crystal & case & method & remark & result \\
\hline
B1-TaN(111)/fcc-Al(111) interface with N-terminated TaN & listed from the bottom up, matched at 13:16 surface cells, strained by up to 0.4%, each crystal's close-packed rows turned from the last one's by 14° & PBEsol with spin–orbit coupling + Landauer transport & the same calculation in r2SCAN missed its lab check on sharp joins of pure metals; an idealized interface & RA 3.00 fΩ m²; average electron backscattering probability at the interface for incidence from the lower TaN 82.6 %; average reflection probability R for electrons incident from the upper Al side 81.5 %; Landauer G/A 0.2737 ×10¹⁵ S/m² \\
Σ13 (431)[-111] symmetric tilt grain boundary in bcc V & - & LAK + Landauer transport & the same calculation in r2SCAN missed its lab check & RA 0.574 fΩ m²; R̄ 53.8 %; Landauer G/A 0.9384 ×10¹⁵ S/m² \\
56.4°[111] (-5 9 -4)/(-18 7 11) ATGB in fcc Cu & - & r2SCAN + Landauer transport & this method missed its lab check; a lower structure may exist; may depend on the cell's size; may not be converged & RA 0.155 fΩ m²; ⟨R⟩ for electrons impinging from the (-5 9 -4) grain 14.7 %; ⟨R⟩ for electrons impinging from the (-18 7 11) grain 15.2 %; Landauer G/A 0.9638 ×10¹⁵ S/m² \\
the asymmetric 21.8° grain boundary (1 -5 3)/(1 -17 5) (Σ21) in fcc Ir & - & r2SCAN + Landauer transport & this method missed its lab check & RA 0.487 fΩ m²; ⟨R⟩ for electrons impinging from the (1 -5 3) grain 49.6 %; ⟨R⟩ for electrons impinging from the (1 -17 5) grain 49.9 %; Landauer G/A 1.022 ×10¹⁵ S/m² \\
CsCl-type NiAl(110) / about 10 Å of melt-quenched Ta3SiN2 / CsCl-type NiAl(110) junction & mean of 3 small samples, listed from the bottom up, close-packed rows parallel & r2SCAN + Landauer transport & this method missed its lab check on sharp joins of pure metals; a learned potential made the glass & RA 3.34 fΩ m² \\
body-centred cubic Mo(110) / melt-quenched Ta$_{3}$SiN$_{2}$ / body-centred cubic Mo(110) structure with a Ta$_{3}$SiN$_{2}$ thickness near 10 Å & the lowest in energy of 3 small samples, listed from the bottom up, close-packed rows parallel & LAK + Landauer transport & the same calculation in r2SCAN missed its lab check on sharp joins of pure metals; a learned potential made the glass & RA 3.99 fΩ m²; R̄ 81.6 %; Landauer G/A 0.2048 ×10¹⁵ S/m² \\
Σ3 (112)[1-10] symmetric tilt grain boundary (coherent twin) in bcc W & - & r2SCAN + Landauer transport & this method missed its lab check; may not be converged & RA 0.989 fΩ m²; R̄ 45.3 %; Landauer G/A 0.4580 ×10¹⁵ S/m² \\
[010]-tilt symmetric (307) grain boundary in MoSi$_{2}$ (C11b structure) & - & r2SCAN + Landauer transport & this method missed its lab check on pure metals' clean boundaries; sensitive to the cell, as the crystal has few channels; may not be converged & RA 10.9 fΩ m²; R̄ 59.9 %; Landauer G/A 0.05499 ×10¹⁵ S/m² \\
~10 Å melt-quenched W$_{2}$C barrier between hcp Ru(0001) contacts & mean of 3 small samples, listed from the bottom up, close-packed rows parallel & r2SCAN + Landauer transport & this method missed its lab check on sharp joins of pure metals; a learned potential made the glass; the film has reacted with the leads & RA 2.22 fΩ m² \\
the Σ11 (554)/(-1-18)[1-10] asymmetric tilt grain boundary in bcc Ta & - & PBEsol with spin–orbit coupling + Landauer transport & the same calculation in r2SCAN missed its lab check & RA 0.757 fΩ m²; ⟨R⟩ for electrons impinging from the (554) grain 56.9 %; ⟨R⟩ for electrons impinging from the (-1-18) grain 57.9 %; Landauer G/A 0.7583 ×10¹⁵ S/m² \\
bcc-Mo(110)/B1-TiC(001)/bcc-Mo(110) trilayer with 4 atomic layers of TiC & listed from the bottom up, matched at 7:5:7 surface cells, strained by up to 2%, each crystal's close-packed rows turned from the last one's by 9° then 9° & PBEsol + Landauer transport & the same calculation in r2SCAN missed its lab check on sharp joins of pure metals; an idealized interface & RA 3.49 fΩ m²; R̄ 80.9 %; Landauer G/A 0.2320 ×10¹⁵ S/m² \\
(10-13) twin boundary in WC-type WC & - & r2SCAN + Landauer transport & this method missed its lab check on pure metals' clean boundaries; may not be converged & RA 9.53 fΩ m²; R̄ 70.1 %; Landauer G/A 0.07354 ×10¹⁵ S/m² \\